Simulation summary

compound & case & method & remark & result \\
\hline
W/o-Hf$_{0.5}$Zr$_{0.5}$O$_{2}$/W stack in short circuit ((001)-oriented Pca2_1 film, (110)-oriented metal) & 8 cation planes thick, ordered alloy, bcc W strained to fit the film, abrupt single-domain model, polarization counted from cubic fluorite, with Nb in place of all the outermost cations and 1/2 O added for each outermost cation at its top interface, at the top electrode & r2SCAN+rVV10 & this method missed its lab check; includes any change in the interface's bonding & change in the electron barrier on polarization switching (pointing away from the electrode minus toward it) 0.08 eV; effective screening length 0.006 Å \\
indium interstitial close to the amorphous HfO$_{2}$/amorphous In$_{3}$GaZn$_{2}$O$_{8}$ interface & 5.3 Å into the amorphous HfO2 from interface 1, bonded to 6 O at charge +3, bonded to 1 Hf + 4 O at charge +1 & HSE06 & one site in one model; a metastable level; includes a wider rearrangement of the stack; the defect moves or rebonds away from this site; not converged with the cell's size; this method missed its lab check; includes rebonding & vertical level above valence band of amorphous In3GaZn2O8 (charge +1 to +2) 0.39 eV; relaxation energy after the vertical transition (charge +1 to +2) 1.72 eV; mass-weighted displacement ΔQ between the charge states (+2/+1) 25.2 amu^½ Å \\